| Formula | Space group | Case | Functional | Remark | Result |
|---|---|---|---|---|---|
| CaZrSeO6 | P312 | - | GGA-PBEsol | - | elastic stiffness constant C33 111.4 GPa; elastic stiffness constant C44 39.54 GPa; Hill-averaged Poisson ratio 0.302; longitudinal sound velocity vl (polycrystalline) 6.201 km/s; vt (polycrystal) 3.304 km/s; Debye temperature derived from elastic moduli 469.2 K |
| CaAgAsS4 | I-4 | I-4 site ordering, fraction of unlike pairs = 78% | r²SCAN | - | formation energy per atom -0.73 eV/atom |
| Sn2MnTe4 | C2/m | parallel magnetic moments | SOGGA | - | magnetization M 0.51 μ_B/atom |
| CrAu4Mg3 | I4/mmm | - | SevenNet-l3i5 (machine-learned potential) | not the ground state; doubtful: it relaxed to a cell whose proportions differ from the given one's by over 8% | cell volume per atom 18.0 Å3/atom |
| Mg2ZrTiN4 | P2/m | - | SevenNet-0 (machine-learned potential) | without LO-TO splitting | highest optical phonon frequency at Γ 637 cm⁻¹ |
| Sr3MoO6 | P2_1/c | biaxial ε∥ = +2%, (100) plane | GGA-PBEsol | - | conduction-band effective mass 0.97 m_0 |
| SnSi8C | R3m | - | PET-MAD-S 1.6 (machine-learned potential) | - | formation energy per atom 0.29 eV/atom |
| Ni5Au3 | Cmmm | - | MS-B86bl | - | magnetization M 0.42 μ_B/atom |
| GeSnO2I2 | P4mm | - | r²SCAN+rVV10 | - | formation energy per atom -0.96 eV/atom |
| CdI2-type silicon disulfide | - | +2.25% [0001]/[1-100] shear strain | DD-RSH-CAM | - | theoretical minimum direct band gap 3.114 eV |
| Bi2S2Se | Pnnm | - | GGA-PBEsol | - | cell volume per atom 29.4 Å3/atom |
| ScSH | P-6m2 | - | PET-OMAD-S (machine-learned potential) | - | compression modulus 96 GPa |
| ordered Ta0.25Nb0.75B | Pm-3m | ε_[110] = +1.6%, uniaxial | GGA-PBEsol | - | cell volume per atom 12.0 Å3/atom |
| V3B2 | P4/mbm | -0.8% biaxial strain in the (001) plane | GGA-PBEsol | - | real refractive index (589 nm) 3.549; real refractive index (193 nm) 1.574 |
| Ba2SrCu3As3 | R32 | +0.5% uniaxial strain along [11-20] | HSE | doubtful | theoretical minimum direct band gap 0.621 eV |
| Sn2Cd4Se3Te3 | Cm | - | LDA | - | theoretical Eg 0.52 eV |
| Pd2AgSn | Pmmm | - | PET-MAD-S 1.6 (machine-learned potential) | - | lowest optical-branch frequency at the BZ center (negative for an imaginary mode) 57.12 cm⁻¹ |
| Zr2PdLi3Al2 | P3m1 | using the Zr2PdCu3Al2 cell parameters | r²SCAN+rVV10 | - | theoretical Eg 0.00 eV |
| TiCo5 | Cm | - | r²SCAN | doubtful | near-Fermi-level density of states (DOS, window half-width ≈ 0.2 eV) 0.903 states/eV per atom; spin polarization near the Fermi level -44.34 %; highest spin moment of any atom 1.649 Bohr magnetons |
| MnPt2Se6 | C2/m | spins alternating (001) planes | rev-vdW-DF2 | - | cell volume per atom 22.2 Å3/atom |
| ordered MgSe0.5S0.5 | P-4m2 | uniaxial [100] strain of -3%, laterally clamped | PBEsol+D3(BJ) | doubtful | direction-averaged hole mass mh (harmonic mean) 0.569 m_0 |
| FeNi | Pm-3m | - | SevenNet-l3i5 (machine-learned potential) | - | formation energy per atom -0.05 eV/atom |
| FePd4 | I4/m | parallel magnetic moments | LDA | - | highest spin moment of any atom 3.230 Bohr magnetons |
| Rh3PtCu3 | R3m | - | PBEsol+DMFT | - | max. long-lived d moment (PM state) 0.217 Bohr magnetons; instantaneous d-shell moment (maximum over sites) 1.288 Bohr magnetons; mass enhancement m*/m 1.198 |